First-principles data

r²SCAN on PBEsol geometries run on NiSi (nickel silicide) in No. 62, randomly located nitrogen interstitial defects (N_i), 6.2 defects per 100 lattice sites (remark: a cell changed shape, which a film might not allow) finished: approx. Ni share of PDOS(EF) = 81 %, approx. Si share of PDOS(EF) = 16 %, approx. N share of PDOS(EF) = 3 %
r²SCAN on HSE06 geometries run on sinoite (Si2N2O), (C_N + V_O) complex, charge +2, spin 1/2, about C1 symmetry, nucleus: C with 3 Si at 1.80 to 1.81 Å, part of the defect and with the most spin (remark: in a test radical the isotropic part was over 25% off the all-electron value) finished: isotropic ¹³C hyperfine coupling constant = 110 MHz, dipolar part of the ¹³C hyperfine interaction, (A∥ − A_iso)/2 = 67.4 MHz